Calculated properties

At the r2SCAN meta-GGA level, Y₄Ni₃Ge₈ in Pmm2 shows a mean net atomic charge of Y from Bader analysis of 1.69 e, a mean net atomic charge of Ni from Bader analysis of -0.59 e and a mean net atomic charge of Ge from Bader analysis of -0.63 e.
At the r2SCAN+rVV10 level, C₂₆H₁₀F₈ in P1̄ shows a mean net atomic charge of C from Bader analysis of 0.18 e, a mean net atomic charge of H from Bader analysis of 0.06 e and a mean net atomic charge of F from Bader analysis of -0.67 e.